{"compound": "Ti5Ir4Al", "space_group": "P4/mmm", "method": "PBEsol", "formation energy [eV per atom]": -0.71}
{"compound": "In3Ni2ZnMg3", "space_group": "#189", "method": "PBEsol", "density of states within about 0.2 eV of the Fermi level [states/eV per atom]": 0.257}
{"compound": "Sn3CuSr", "space_group": "#107", "method": "LDA", "density of states within about 0.2 eV of the Fermi level [states/eV per atom]": 0.293}
{"compound": "Rb2AcYTe2S2", "space_group": "P2/m", "method": "r²SCAN", "mean distance from Te to its 6 nearest neighbours [Å]": 3.324, "mean distance from S to its 6 nearest neighbours [Å]": 3.361}